Computed values

G0W0@r2SCAN run on orthorhombic InSBr (indium sulfide bromide) [Pmn2_1] finished: least direct gap by G0W0 from r2SCAN = 3.57 eV, excess of the least direct gap over the band gap by G0W0 from r2SCAN = 0.02 eV
r2SCAN+D4 run on monoclinic AsClF8 [C2/c] finished: net magnetic moment = 0.00 μB/atom
DFT-PBE run on hexagonal Nb3RbO6 [P-62m] finished: formation energy = -2.39 eV/atom
hybrid DFT (HSE06) run on orthorhombic BaZnF4 (barium zinc fluoride) [Cmc2_1] finished: net magnetic moment = 0.00 μB/atom
DFT (r2SCAN) run on monoclinic TcTiLi4O6 [C2/m] finished: net magnetic moment = 0.00 μB/atom
DFT-PBE run on rhombohedral Si (silicon) [R-3] finished: density = 2.65 g/cm³, energy above competing phases = 342 meV/atom, cohesive energy = 4.22 eV/atom, states at Fermi level = 0.39 per eV per atom; vs experiment: Si (Fd-3m): density = 2.33 g/cm³ (bulk); Si (phase not stated): cohesive energy = 108 kcal/mol, or 4.68 eV per atom (heat of atomisation)
DFT (r2SCAN) run on CuMnWS4 [P-42c] finished: density = 4.24 g/cm³, energy above competing phases = 177 meV/atom, cohesive energy = 4.46 eV/atom
DFT-PBE run on trigonal Hf2Lu2BS3 [P-3m1], no spin finished: bulk modulus = 118 GPa